Calculated properties

| compound | case | theory | remark | Sn 3d XPS chemical shift vs. Sn on the Hf site (q = 0) [eV] |
|---|---|---|---|---|
| m-HfO2 | Sn_Hf-Sn_Hf pair, charge -2, atom: Sn with 7 O at 2.16 to 2.63 Å, part of the defect | PBEsol ΔSCF on r²SCAN geometries | such values missed their lab check, which had only other elements | -2.10 |